At the PBEsol + Landauer transport level, an O atom in an interstitial site of the asymmetric 86° (8 -9 1 5)/(4 -3 -1 -15) GB in hcp Ru (MLFF-screened site, rank 2 out of 143 counting from the most stable, areal solute concentration 0.97 atoms/nm²) (remark: the same calculation in r2SCAN missed its lab check on pure metals' clean boundaries) shows a solute contribution to the specific grain boundary resistance of 0.032 fΩ m², a RA of 0.848 fΩ m², an average electron reflection coefficient, incident from the (8 -9 1 5) grain of 55.2 %, an average electron reflection coefficient, incident from the (4 -3 -1 -15) grain of 60.9 % and a Landauer conductance per unit area of 0.6847 ×10¹⁵ S/m². At the r2SCAN + Landauer transport level, O at the asymmetric 61.9° grain boundary (1 -5 5)/(-7 -1 1) (Σ17) in bcc Mo (energetically lowest configuration sampled, 1.41 solute atoms per square nanometre) (remark: this method missed its lab check on pure metals' clean boundaries; the solute changed the boundary's structure) shows a solute contribution to the specific grain boundary resistance of 0.115 fΩ m², a RA of 1.07 fΩ m², an average electron reflection coefficient, incident from the (1 -5 5) grain of 55.0 %, an average electron reflection coefficient, incident from the (-7 -1 1) grain of 57.4 % and a Landauer conductance per unit area of 0.5267 ×10¹⁵ S/m².